Calculated properties

With PBE0-D3(BJ)//ωB97X-D3(BJ), we obtain for the gas-phase dissociative ionization e⁻ + TiCl2(OEt) → TiCl(OEt)⁺ + Cl + 2 e⁻ (remark: not checked against measurements) a reaction threshold energy from thermochemistry at 0 K of 11.74 eV.
With ωB97M-V//ωB97X-D3(BJ), we obtain for the gas-phase electron-impact dissociative ionization InH2Br + e⁻ → Br⁺ + InH2 + 2e⁻ (remark: not checked against measurements) a reaction threshold energy from thermochemistry at 0 K of 15.33 eV.
With r2SCAN-D4//ωB97X-D3(BJ), we obtain for the gas-phase ion-pair formation e⁻ + Si(iPr)Cl3 → Si(iPr)Cl2⁺ + Cl⁻ + e⁻ (remark: not checked against measurements) a reaction threshold energy from thermochemistry at 0 K of 8.29 eV.
Calculations on the gas-phase dissociative ionization e⁻ + Ge(dmamp)2 → Ge(dmamp) + dmamp⁺ (rearranged) + 2 e⁻ (dmamp: 1-dimethylamino-2-methyl-2-propoxo) with r2SCAN-D4//ωB97X-D3(BJ) (remark: not checked against measurements) yield a reaction threshold energy from thermochemistry at 0 K of 8.77 eV.
Calculations on the gas-phase dissociative ionization e⁻ + SnCl2(NHMe2) → SnCl(NHMe2)⁺ + Cl + 2 e⁻ with r2SCAN-D4//ωB97X-D3(BJ) (remark: not checked against measurements) yield a reaction threshold energy from thermochemistry at 0 K of 10.24 eV.
Calculations on the reaction CHF2I(g) + e⁻ → CF2I⁺(g) + H⁻(g) + e⁻ with CCSD(T)//ωB97X-D3(BJ) (remark: not checked against measurements) yield a reaction threshold energy from thermochemistry at 0 K of 11.53 eV.
With B2GP-PLYP-D3(BJ)//ωB97X-D3(BJ), we obtain for dissociative electron ionisation of an isolated AgI molecule (products: Ag, I⁺, 2 e⁻) (remark: not checked against measurements; includes a large, rough spin-orbit shift) a reaction threshold energy from thermochemistry at 0 K of 12.64 eV.
With PBE0-D3(BJ)//ωB97X-D3(BJ), we obtain for the gas-phase dissociative ionization e⁻ + GeCl3(Me-amd) → GeCl2(Me-amd)⁺ + Cl + 2 e⁻ (Me-amd: N,N'-dimethylacetamidinato) (remark: not checked against measurements) a reaction threshold energy from thermochemistry at 0 K of 9.56 eV.
Calculations on dissociative attachment (e + MgBr → Mg + Br⁻, gas phase) with PBE0-D3(BJ)//ωB97X-D3(BJ) (remark: not checked against measurements) yield a reaction threshold energy from thermochemistry at 0 K of -0.53 eV.
Calculations on the gas-phase ion-pair formation e⁻ + PdCp(NH2) → PdCp⁺ + NH2⁻ + e⁻ with ωB97M-V//ωB97X-D3(BJ) (remark: not checked against measurements) yield a reaction threshold energy from thermochemistry at 0 K of 8.38 eV.
Calculations on the gas-phase electron-impact dissociative ionization SnF2I + e⁻ → I⁺ + SnF2 + 2e⁻ with PBE0-D3(BJ)//ωB97X-D3(BJ) (remark: not checked against measurements) yield a reaction threshold energy from thermochemistry at 0 K of 11.03 eV.
With B2GP-PLYP-D3(BJ)//ωB97X-D3(BJ), we obtain for the gas-phase ion-pair formation e⁻ + IrO2I2 → IrOI2⁺ + O⁻ + e⁻ (remark: not checked against measurements; spin-contaminated; a ground state's spin is unsure) a reaction threshold energy from thermochemistry at 0 K of 10.50 eV.
Calculations on the gas-phase dissociative ionization e⁻ + 1,4-C6H4(NH2)2 → C6H7N2 (SMILES [NH]c1ccc(N)cc1) + H⁺ + 2 e⁻ (parent molecule: 1,4-diaminobenzene) with CCSD(T)//ωB97X-D3(BJ) yield a reaction threshold energy from thermochemistry at 0 K of 17.28 eV.
Calculations on the gas-phase dissociative ionization e⁻ + CoF2(OH) → CoF(OH) + F⁺ + 2 e⁻ with r2SCAN-D4//ωB97X-D3(BJ) (remark: not checked against measurements) yield a reaction threshold energy from thermochemistry at 0 K of 21.25 eV.
Calculations on the gas-phase DEA reaction ZnHF + e⁻ → ZnF⁻ + H with r2SCAN-D4//ωB97X-D3(BJ) (remark: not checked against measurements) yield a reaction threshold energy from thermochemistry at 0 K of 1.53 eV.
With B2GP-PLYP-D3(BJ)//ωB97X-D3(BJ), we obtain for gas-phase dissociative attachment (e + GaCl2(OH2) → H2O + GaCl2⁻) (remark: not checked against measurements) a reaction threshold energy from thermochemistry at 0 K of -2.46 eV.
Calculations on the gas-phase dissociative ionization e⁻ + TiF4(thf) → TiF4⁺ + THF + 2 e⁻ (thf: tetrahydrofuran) with ωB97M-V//ωB97X-D3(BJ) (remark: not checked against measurements) yield a reaction threshold energy from thermochemistry at 0 K of 15.12 eV.
Calculations on the gas-phase dissociative electron attachment e⁻ + PS2 → PS⁻ + S with ωB97M-V//ωB97X-D3(BJ) (remark: not checked against measurements) yield a reaction threshold energy from thermochemistry at 0 K of 1.65 eV.
Calculations on the ion-pair process e⁻ + BH(CO) → [BH]⁻ + [CO]⁺ + e⁻ (gas phase) with PBE0-D3(BJ)//ωB97X-D3(BJ) (remark: not checked against measurements) yield a reaction threshold energy from thermochemistry at 0 K of 16.19 eV.
Calculations on the gas-phase dissociative ionization e⁻ + LaMe2 → LaMe + CH3⁺ + 2 e⁻ with B2GP-PLYP-D3(BJ)//ωB97X-D3(BJ) (remark: not checked against measurements) yield a reaction threshold energy from thermochemistry at 0 K of 12.27 eV.
Calculations on the gas-phase dissociative electron attachment e⁻ + c-C3F6O → C2F3O⁻ (SMILES F[C]1OC1(F)F) + CF3 (parent molecule: hexafluoropropylene oxide) with r2SCAN-D4//ωB97X-D3(BJ) (remark: not checked against measurements) yield a reaction threshold energy from thermochemistry at 0 K of 1.68 eV.
With ωB97M-V//ωB97X-D3(BJ), we obtain for the gas-phase electron-impact dissociative ionization e + MoBr(CO)3 → MoBr(CO)2⁺ + CO + 2e (remark: not checked against measurements; a ground state's spin is unsure) a reaction threshold energy from thermochemistry at 0 K of 9.43 eV.
Calculations on the gas-phase electron-impact dissociative ionization AlOCl + e⁻ → O⁺ + AlCl + 2e⁻ with CCSD(T)//ωB97X-D3(BJ) (remark: not checked against measurements) yield a reaction threshold energy from thermochemistry at 0 K of 17.84 eV.
With CCSD(T)//ωB97X-D3(BJ), we obtain for dissociative electron ionisation of isolated C2H5F to CH2FCH2⁺ + H + 2e⁻ (cation rearranged) (parent molecule: fluoroethane) a reaction threshold energy from thermochemistry at 0 K of 12.10 eV.
With CCSD(T)//ωB97X-D3(BJ), we obtain for the gas-phase dissociative electron attachment e⁻ + Mo(NCMe)2 → Mo(NCMe)⁻ + MeCN (NCMe: acetonitrile) (remark: not checked against measurements; a ground state's spin is unsure) a reaction threshold energy from thermochemistry at 0 K of -0.27 eV.
With CCSD(T)//ωB97X-D3(BJ), we obtain for the gas-phase dissociative ionization e⁻ + MnOF → MnF + O⁺ + 2 e⁻ (remark: not checked against measurements) a reaction threshold energy from thermochemistry at 0 K of 17.46 eV.
Calculations on the gas-phase dissociative ionization e⁻ + Mo(CO)3(CNMe) → Mo(CO)3 + CNMe⁺ + 2 e⁻ (CNMe: methyl isocyanide) with PBE0-D3(BJ)//ωB97X-D3(BJ) (remark: not checked against measurements) yield a reaction threshold energy from thermochemistry at 0 K of 13.04 eV.
Calculations on the gas-phase dissociative ionization e⁻ + Nb(NtBu)(NEt2) → Nb(NEt2) + NtBu⁺ (rearranged) + 2 e⁻ with PBE0-D3(BJ)//ωB97X-D3(BJ) (remark: not checked against measurements; a ground state's spin is unsure) yield a reaction threshold energy from thermochemistry at 0 K of 10.84 eV.
Calculations on the gas-phase ion-pair formation e⁻ + Te(NMe2)2 → Te(NMe2)⁺ + NMe2⁻ + e⁻ with B2GP-PLYP-D3(BJ)//ωB97X-D3(BJ) (remark: not checked against measurements) yield a reaction threshold energy from thermochemistry at 0 K of 8.69 eV.
Calculations on dissociative attachment (e + YH → Y + H⁻, gas phase) with PBE0-D3(BJ)//ωB97X-D3(BJ) (remark: not checked against measurements; an atom's spin-orbit lowering may be too small) yield a reaction threshold energy from thermochemistry at 0 K of 2.05 eV.
Calculations on the electron-induced heterolysis GeF2(OH) → GeF2⁺ + OH⁻ in the gas phase with B2GP-PLYP-D3(BJ)//ωB97X-D3(BJ) (remark: not checked against measurements) yield a reaction threshold energy from thermochemistry at 0 K of 11.70 eV.
Calculations on the gas-phase ion-pair formation e⁻ + InH2(NMe2) → InH(NMe2)⁺ + H⁻ + e⁻ with r2SCAN-D4//ωB97X-D3(BJ) (remark: not checked against measurements) yield a reaction threshold energy from thermochemistry at 0 K of 8.82 eV.